First-principles data

crystal, symmetry, case, functional, remark, result
Cu3SbTe4, I-42m, "(100) surface, 9.0 Å film", r²SCAN, -, E_surf 0.49 J m-2
Nb2W2O11, R-3m, -, PET-OMat-S+D3(BJ) (machine-learned potential), -, C44 11.09 GPa; ν_VRH 0.320
cupric oxide, P4_2/mmc, "point defect Br_O, 1 in 16", HSE, "doubtful: a missing or small moment may come from starting with too little spin, or none", N(E) within ~0.4 eV of E_F 0.310 states/eV per atom
YScInN3, P2/m, "neutral In-on-Y antisite, 24-atom cell, from the pure elements", LDA, doubtful: it includes the strain energy of another functional's geometry, defect formation enthalpy ΔH_f 4.34 eV
NbSn3S8, P3m1, "point defect I_S (site 3 of 8), 1 in 24", PBEsol+DMFT, "doubtful: the cells may differ in a second way, such as a distortion that only some of them made, so their differences needn't come from the stated change", highest long-lived on-site d-electron moment in the paramagnetic (PM) phase 0.348 Bohr magnetons
praseodymium tetraboride, P4/mbm, "(100) surface, 3.6 Å film", r2SCAN+SOC, doubtful: it includes the strain energy of another functional's geometry, E_surf 1.91 J m-2
MnFeCoPd, P4mm, "(110) surface, 3.8 Å film", HSE, doubtful: it includes the strain energy of another functional's geometry, E_surf 1.34 J m-2
scheelite-type lutetium orthovanadate, I4_1/a, "point defect Ta_Lu, 1 in 4", r²SCAN, -, ΔE_sub 3.19 eV
Co6Ge2Si, P-62m, -, r2SCAN+rVV10, -, net spin moment 0.77 μ_B/atom
Ti2V2CN3, R-3m, "point defect B_N (next to 6 V), 1 in 12", r²SCAN, -, N(E) within ~0.4 eV of E_F 0.488 states/eV per atom
Ag8In3, C2/m, -, r2SCAN+D3(BJ)-ATM, -, N(E) within ~0.4 eV of E_F 0.261 states/eV per atom
Ni3Cu3Al2, R3m, "neutral point defect Al_Cu (next to 4 Al, 1 Cu and 3 Ni), 32-atom cell", LDA, -, N(E) within ~0.4 eV of E_F 0.500 states/eV per atom
Cs2Li2TiO4, P-1, "neutral Li vacancy (4-fold site), 36-atom cell", HSE, -, calculated width of the largest electronic gap close to E_F 4.957 eV; calculated HOMO-LUMO energy gap ΔE_HL 0.345 eV; net spin magnetisation per cell 1 Bohr magnetons; maximum local spin moment 0.450 Bohr magnetons
potassium nitride, P6_3/mcm, "point defect S_N, 1 in 6", MACE-MPA-0 (machine-learned potential), -, ΔE_sub -4.28 eV
ZrSSe, Cm, -, r2SCAN+D3(BJ), -, mean atomic volume 24.2 Å³/atom
wolframite-type iron(II) molybdate, P2/c, "(110) surface, 3.6 Å film", r²SCAN, -, ionization potential (IP) 5.59 eV